Formula; Space group; Method; Result
(0 0 1) TaW surface; Cmmm; r2SCAN+rVV10; γ_surf 3.44 J/m2
Pd2Cu5Ga; Pbam; r2SCAN meta-GGA; "shear modulus 64 GPa; Young's modulus of elasticity 171 GPa"